Tl₃Y₂PuS₆ (space group C2/m) by r²SCAN+rVV10 → nearest-neighbour Y–S distance 2.75 angstrom, nearest-neighbour Pu–S distance 2.79 angstrom, nearest-neighbour Tl–S distance 3.20 angstrom